## YNiP2 [I-4m2]
DFT (LDA) results
remark: doubtful: it includes the strain energy of another functional's geometry
formation energy: -1.13 eV per atom

## trigonal CrKS₂ [P3̄m1], (101̄0) slab, 6.2 Å film
MACE-MPA-0 (machine-learned potential) results
surface energy: 0.38 J/m²

## orthorhombic SrKBr₃ [Cmcm], (110) slab, 12.6 Å film
DFT-PBEsol results
electron affinity: 2.48 eV

## hexagonal SnV₃Ta₂ [P6₃/mmc], Sn-site Ga (Ga_Sn), 16.7% Ga
rev-vdW-DF2 results
density of states within about 0.4 eV of the Fermi level: 1.118 states/eV per atom

## tetragonal Pt₂TiZrSi₂ [P4̄m2], neutral Zr-on-Ti antisite (Zr_Ti), 48-atom cell, from the pure elements
SevenNet-0+D3(BJ) (machine-learned potential) results
formation energy: -0.03 eV

## tetragonal InZnPt₂Mg₂ [P4̄m2]
hybrid DFT (HSE06) results
remark: doubtful
density of states within about 0.4 eV of the Fermi level: 0.361 states/eV per atom
energy of mixing from MgPtIn and MgPtZn in the F-43m structure: 21.93 meV/atom

## Pt3SO3 [R-3c]
DFT (r2SCAN) results
remark: doubtful
density of states within about 0.4 eV of the Fermi level: 0.810 states/eV per atom

## triclinic Al₂Ga₅P₃As₄ [P1], Al-site Sn (Sn_Al) (next to 4 As), 1 in 4
DFT (r2SCAN) results
remark: doubtful
substitution energy: 2.18 eV

## AgCuAl2Se4 [I-42m], (100) surface, 5.6 Å film
HISS+SOC results
electron affinity: 4.66 eV

## Co₃Si, thin (100)-oriented layer, about 8 Å thick
hybrid DFT (HSE06) results
remark: doubtful
work function: 4.45 eV

## orthorhombic RhMgSi₂ [Cmcm]
DFT-PBEsol results
formation energy: -0.57 eV per atom

## tetragonal WTi₂B₂ [P4/mbm]
TM results
density of states within about 0.2 eV of the Fermi level: 0.456 states/eV per atom

## double perovskite RuNiLa₂O₆
HISS results
magnetic moment: 0.40 μB per atom

## orthorhombic GaCeO₃ [Pnma]
SevenNet-l3i5 (machine-learned potential) results
formation energy: -2.57 eV per atom

## cubic FeInF₃ [Pm3̄m]
hybrid DFT (HSE06) results
largest spin moment on one atom: 3.637 μB

## orthorhombic NbTaLi₂O₆ [Pmm2], neutral O vacancy (V_O) (next to 2 Li, 1 Nb and 1 Ta), 40-atom cell
DFT (r2SCAN) results
remark: doubtful: the moment doesn't fit the electron count, so bands are partly filled on this k-mesh
net spin moment of the cell: 1.778 μB
largest spin moment on one atom: 0.306 μB